amorphous InGaZnO4 generated with a cooling rate of 270 K/ps, 9 O atoms (those within 4 Å of the defect) at interstitial H (charge -1; as H on metal; nearest metals Ga at 1.6 Å, Ga at 2.3 Å, In at 2.5 Å, Ga at 3.0 Å and Ga at 3.2 Å)
functional: r²SCAN
remark: not checked against measurements; a learned potential made the glass; usually not the lowest form at this charge; without the cell's charged background, about 0.2 eV higher per unit of positive charge
mean O 1s binding energy shift in the initial-state approximation, relative to the same atoms without the defect: -0.09 eV

oxygen vacancy (V_O) in amorphous indium gallium zinc oxide with In:Ga:Zn = 1:3:6, S1 (154-atom structural model)
functional: DD-PBE0 + transition-state theory with r2SCAN prefactors
remark: a learned potential made the glass; not checked against measurements
log₁₀(D / cm² s⁻¹) in charge state +2 at 100 °C: -24.2
log₁₀(D / cm² s⁻¹) in charge state +2 at 200 °C: -19.2
log₁₀(D / cm² s⁻¹) in charge state +2 at 300 °C: -15.8
log₁₀(D / cm² s⁻¹) in charge state +2 at 400 °C: -13.5